DFT results

NaLiPd6 (space group C2/m), -1% (001) biaxial strain by r²SCAN → density of states N(E) averaged over approximately EF ± 0.2 eV 1.097 states/eV per atom, strain energy per atom 1.418 meV per atom, direction-averaged in-plane stress σip (positive for tension) -1.445 GPa
NiCu5 (space group C2/m), +2% biaxial strain in the (001) plane by LDA → density of states N(E) averaged over approximately EF ± 0.2 eV 0.400 states/eV per atom, strain energy per atom 8.958 meV per atom, direction-averaged in-plane stress σip (positive for tension) 6.564 GPa
TiNb2Mo5 (space group Cm) by SCAN → density of states N(E) averaged over approximately EF ± 0.2 eV 0.653 states/eV per atom
ZrRuB (space group P-62m) by r²SCAN → density of states N(E) averaged over approximately EF ± 0.2 eV 0.239 states/eV per atom
BaLu2Ta (space group P-6m2) by PBEsol → density of states N(E) averaged over approximately EF ± 0.2 eV 1.270 states/eV per atom, Fermi velocity averaged over the Fermi surface 2.681 10⁵ m/s
lithium monoarsenide (LiAs) (space group P4/mmm) by LDA → density of states N(E) averaged over approximately EF ± 0.2 eV 0.245 states/eV per atom, Fermi velocity averaged over the Fermi surface 13.60 10⁵ m/s
Ce3Ga (space group Pm-3m), pressure: 1.5 GPa by PBE+SOC → density of states N(E) averaged over approximately EF ± 0.2 eV 2.770 states/eV per atom, Fermi velocity averaged over the Fermi surface 1.456 10⁵ m/s
face-centered cubic nickel by WC → density of states N(E) averaged over approximately EF ± 0.2 eV 1.621 states/eV per atom, Fermi velocity averaged over the Fermi surface 2.965 10⁵ m/s, spin polarization ratio near the Fermi energy -79.47 %, Hill-averaged shear modulus GH 107.3 GPa, modulus of elasticity (Hill average) 278.2 GPa, elastic constant C11 318.1 GPa; vs expt.: shear modulus = 79 GPa (fcc, polycrystal), Young's modulus = 210 GPa (fcc), C11 = 248.1 GPa (fcc, 298 K)
TiTaRuCo (space group P4mm) by r²SCAN → density of states N(E) averaged over approximately EF ± 0.2 eV 0.488 states/eV per atom, Fermi velocity averaged over the Fermi surface 3.531 10⁵ m/s, spin polarization ratio near the Fermi energy 47.76 %, largest local magnetic moment (spin contribution) 1.636 Bohr magnetons
EuMn2Sb2 (space group P3m1), pressure: 6 GPa by r²SCAN (remark: doubtful) → density of states N(E) averaged over approximately EF ± 0.2 eV 0.409 states/eV per atom, spin polarization ratio near the Fermi energy 63.86 %
CuTiO2 (space group R-3m) by PW91 → density of states N(E) averaged over approximately EF ± 0.2 eV 0.567 states/eV per atom, Fermi velocity averaged over the Fermi surface 2.996 10⁵ m/s
HfRu2NiSi4 (space group Pm) by LAK → density of states N(E) averaged over approximately EF ± 0.2 eV 0.277 states/eV per atom